First-principles data

NaTiHg (#25) | DFT-r2SCAN | ΔE_f -0.13 eV per atom
W4Zn3 (#166) | DFT-r2SCAN | cell volume per atom 15.2 Å3/atom
Cs2TiSe3 (#63) | DFT-r2SCAN | modulus of elasticity in shear 10 GPa | Young modulus 27 GPa
Ag2ZnSiO4 (#7) | DFT-HSE06 | computed energy band gap 2.24 eV